Calculations on the (11-20) surface of GeSi3 [R3m] (7.8 Å film, hydrogen-capped) with r2SCAN yield a computed minimum direct band gap of 1.421 eV.